{"compound": "Er-doped antipolar orthorhombic Pbca HfO2 with 6.25% Er on the cation sites and 1.56% charge-compensating O vacancies on the O sites", "system": "lattice-matched to the polar phase's (111) plane under +2% biaxial strain, own minimum-energy orientation, cation disorder from a single Hf30Er2O63 SQS", "method": "HSE06 on r2SCAN+rVV10 geometries", "remark": "not checked against measurements; 4f levels left out", "ΔE_HOMO relative to the polar Pca2_1 film, aligned at the anions [eV]": -0.09, "CBM relative to the polar Pca21 film's CBM, anion-aligned [eV]": 0.45}